Computed values

LDA run on heterobilayer of ZrSSe over SnSe₂, stacked AbC CaB, with atomic planes S, Zr, Se from the bottom up in the upper layer, sites lettered from the bottom, anions in capitals, strained to a common lattice (remark: not checked against measurements) finished: energy difference ΔE from the AbC AbC configuration = 67.63 meV per unit cell, interlayer spacing d (between the facing atomic planes) = 3.443 angstrom, out-of-plane potential difference (top minus bottom, in vacuum) = -271.0 mV